Simulation summary

- La$_{4}$Ni$_{3}$Pd [Pmm2]: r2SCAN colour parameter L* 79, CIELAB a* 0.00, CIE 1976 b* coordinate 3, CIE 1976 a,b chroma 3
- NaCa$_{2}$SbO [P4/mmm]: r2SCAN electric field gradient V$_{zz}$ at Na -2.18 ×10²¹ V/m², electric field gradient asymmetry η at the sodium nucleus 0.00, Na quadrupolar coupling constant C$_{Q}$ (absolute value) 5.49 MHz, frequency of the uppermost Na NQR line 2.75 MHz, electric field gradient V$_{zz}$ at Ca -5.12 ×10²¹ V/m², electric field gradient asymmetry η at the calcium nucleus 0.05
- C$_{4}$H$_{12}$BrP [P6$_{3}$mc]: r²SCAN + SOC valence-band spin splitting 20 meV, conduction-band spin splitting Δ$_{c}$ 0.00 meV
- CaMg$_{2}$BiAs [P3m1]: r²SCAN+rVV10 shifted to the HSE06 gap static index of refraction (electronic only) 3.09, high-frequency dielectric constant 9.54, refractive index at 589 nm 3.72, static electronic birefringence 0.091, Δn at 589 nm 0.030, direct absorption onset at α = 1 μm⁻¹ 1.52 eV
- Pb$_{2}$CdPuO$_{6}$ [C2/m]: r2SCAN hole effective mass m$_{h}$* at 5° from [100] 12 m₀, hole mass along the b-axis 24 m₀, valence-band hole effective mass at an angle of 5° to the reciprocal axis c* 41 m₀
- Rh4Ir [I4/m]: r2SCAN real part of the dielectric constant at a wavelength of 633 nm -36, imaginary dielectric function ε$_{2}$(633 nm) 36
- SrLaPd2 [P21/m]: r2SCAN formation energy from the elements -0.7 eV/atom
- rhombohedral CoZrF6 [R-3]: r²SCAN+U largest sphere-integrated spin magnetic moment 2.66 μ_B
- Mg$_{2}$Pt$_{4}$Zn$_{3}$ [C2/m]: r2SCAN N(E$_{F}$) 0.27 per eV per atom
- NaAg$_{2}$ICl$_{8}$ [P2/m]: r²SCAN+rVV10 effective mass of holes in the a direction 2.4 m₀, hole mass along the b-axis 2.5 m₀
- FePO$_{4}$ [Pbca]: r²SCAN+U electron density-of-states effective mass 34 m₀, N$_{c}$ at 300 K 4.9e+21 cm^-3, ΔE to next CB (same spin) 0.00 eV, hole effective mass 4.9 m₀, m$_{dh}$* 3.9 m₀, effective density of states in the valence band at 300 K 1.9e+20 cm^-3
- Ca$_{3}$NS [C2/c]: r2SCAN nitrogen 2p occupation number per atom 4.9, occupied N 2p band centre relative to the VBM -1.82 eV, sulfur 3p occupation number per atom 5.4, occupied S 3p band centre relative to the VBM -3.45 eV
- CsFeCl$_{3}$·2H$_{2}$O [Pcca]: HSE06 calculated minimum direct band gap 4.04 eV
- BaPdO(AsO$_{4}$) [C2/c]: r2SCAN ⟨V$_{Bader}$⟩(Ba) 24.1 Å3, ⟨V$_{Bader}$⟩(Pd) 15.4 Å3, ⟨V$_{Bader}$⟩(As) 8.0 Å3, ⟨V$_{Bader}$⟩(O) 15.2 Å3
- 14H-SiC: GW (G0W0 from r²SCAN) calculated minimum direct band gap 4.25 eV, QP weight at the VBM 0.80, quasiparticle residue at the bottom of the conduction band 0.83; vs expt.: SiC (cubic, F-43m): smallest direct gap = 6.0 eV (300 K)
- La3Pd2In3 [P-62m]: r2SCAN N(E$_{F}$) 0.71 per eV per atom